Simulation summary

1. Ge9Si5 (space group Cm), P_Si center (site 2 of 5), 1 in 15: DFT (PBE) (remark: doubtful: it includes the strain energy of another functional's geometry) substitution energy 0.52 eV
2. Si5Ge7N16 (space group P1), C substituting for N (site 10 of 16), 1 in 16: DFT (PBEsol) (remark: doubtful: it includes the strain energy of another functional's geometry) substitution energy 3.48 eV
3. cubic TiC, W_Ti center, 1 in 16: RPBE (remark: doubtful: it includes the strain energy of another functional's geometry) substitution energy 0.89 eV
4. PbSrTi2O6 (space group P4mm), Sc substituting for Sr, 1 in 4: DFT (PBE) substitution energy 0.32 eV
5. Ga3P2Sb (space group P3m1), As substituting for P (site 4 of 4), 1 in 12: DFT (PBE) substitution energy 0.05 eV
6. ordered W0.5Mo0.5O3 (space group P4/nmm), substitutional vanadium impurity at the molybdenum site, 1 in 4: DFT (PBE) substitution energy 0.91 eV
7. BiTaK2O6 (space group Fm-3m), H_O center, 1 in 18: DFT (PBE) (remark: doubtful) substitution energy 1.98 eV
8. TiSSe (space group P3m1), Cl_Se center, 1 in 9: SevenNet-l3i5 (machine-learned potential) (remark: doubtful: it includes the strain energy of another functional's geometry) substitution energy -0.87 eV
9. WK2Cl6 (space group Fm-3m), rubidium at the potassium position, 1/8 substitution: PET-MAD-S 1.6 (machine-learned potential) substitution energy -0.17 eV
10. cubic SnBaO3 (space group Pm-3m), Nb_Sn center, 1 in 8: DFT (PBEsol) (remark: doubtful) substitution energy -3.73 eV
11. TiKPBr2 (space group P-6m2), Se_P center, 1 in 7: DFT (PBE) (remark: doubtful: it includes the strain energy of another functional's geometry) substitution energy -1.36 eV
12. AlRh3 (space group P6_3/mmc), Cd_Al center, 1 in 6: DFT-LDA substitution energy 2.39 eV
13. MoTaS2Se2 (space group P-6m2), Bi_Ta center, 1 in 4: PET-OMat-S (machine-learned potential) (remark: doubtful: it includes the strain energy of another functional's geometry) substitution energy 4.89 eV
14. Ga2AlN3 (space group Immm), Cd substituting for Ga, 1 in 10: DFT (PBE) (remark: doubtful: it includes the strain energy of another functional's geometry) substitution energy 3.11 eV
15. BaCu2Se2 (space group I4/mmm), Br substituting for Se, 1 in 10: DFT (r2SCAN) (remark: doubtful: it includes the strain energy of another functional's geometry) substitution energy 0.90 eV
16. TaS2, I_S center in a sheet, 1 in 24: DFT (PBE) substitution energy 0.23 eV